Computed values

InCrI6 (C2)
functional: r²SCAN+U+rVV10
hole density of states mass: 1.7 m_e
effective density of valence states at 300 K: 5.8e+19 per cm³
distance to the next valence band of its spin: 0.02 eV